BiSF (P3m1, #156) by r2SCAN+rVV10 → principal EFG component V$_{zz}$ at the Bi site -16.6 ×10²¹ V/m², (V$_{xx}$ − V$_{yy}$)/V$_{zz}$ at the Bi site 0.00, Bi quadrupolar coupling constant C$_Q$ (absolute value) 169 MHz, highest Bi NQR frequency 28.2 MHz, principal EFG component V$_{zz}$ at the S site -4.48 ×10²¹ V/m², (V$_{xx}$ − V$_{yy}$)/V$_{zz}$ at the S site 0.00
LaAgSi (Immm, #71) by hybrid DFT (HSE06) → calculated VBM–CBM gap 0.00 eV
Ca$_4$LaZn$_5$ (P4/mmm, #123) by DFT (r2SCAN) → bare conduction-electron plasma energy E$_p$ 4.60 eV, lowest principal unscreened plasma frequency 3.99 eV, lowest plasmon energy ħω_pl 11.54 eV, LSPR quality factor −ε′/ε″ (λ = 633 nm) 0.45, solar absorptivity of the opaque material 33 %, visible transmittance T$_{vis}$ at a film thickness of 10 nm 35 %
Gd$_3$BiO$_4$Cl$_4$ (Amm2, #38) by DFT (r2SCAN) → principal EFG component V$_{zz}$ at the Bi site -21.2 ×10²¹ V/m², (V$_{xx}$ − V$_{yy}$)/V$_{zz}$ at the Bi site 0.30, Bi quadrupolar coupling constant C$_Q$ (absolute value) 216 MHz, highest Bi NQR frequency 35.7 MHz
RbAmO$_2$ (P6$_3$/mmc, #194) by DFT (r2SCAN) → μ_Am 5.47 μB, μ_O -0.06 μB
LiLa$_5$Si$_4$ON$_{10}$ (P1, #1) by r2SCAN shifted to the HSE06 gap → long-wavelength refractive index 2.35, ε$_∞$ 5.51, index of refraction at 589 nm 2.44, birefringence Δn at long wavelengths 0.088, birefringence Δn at 589 nm 0.106, V-number 19
Zr$_2$Cu$_2$Sn (P4/mbm, #127) by DFT (r2SCAN) → DOS at the Fermi level (SOC included) 0.41 per eV per atom
ZrIrZn$_{11}$ (C2/m, #12) by DFT (r2SCAN) → interband contribution to ε$_2$ at 0.5 eV 92, interband contribution to ε$_2$ at 0.75 eV 67, interband contribution to ε$_2$ at 1 eV 46, interband contribution to ε$_2$ at 1.25 eV 34, interband contribution to ε$_2$ at 1.5 eV 27, interband contribution to ε$_2$ at 2 eV 19